Calculated properties

formula, space group, case, method, volume [Å³/atom]
tetragonal TiNiCo2, P4/mmm, under 5 GPa pressure, MACE-MPA-0 (machine-learned potential), 11.5
In2STe2, Imm2, -, TPSS, 34.7
rhombohedral SnGe4S3Te2, R3m, (0001)-plane biaxial strain: +2.4%, PBEsol, 23.3
rhombohedral HgSnSe, R3m, -, SevenNet-0 (machine-learned potential), 37.8
trigonal Zr6N6TeS2, P-31m, -, mBEEF, 15.3
La3Rh2ZnGa2, Amm2, -, PET-OMat-S (machine-learned potential), 23.5
orthorhombic NiVO4, Imma, (001)-plane biaxial strain: +1.2%, CHGNet 0.3.0 (machine-learned potential), 10.5
RbIn2TiCl6, R3, +1.5% biaxial strain in the (0001) plane, MACE-MPA-0 (machine-learned potential), 33.1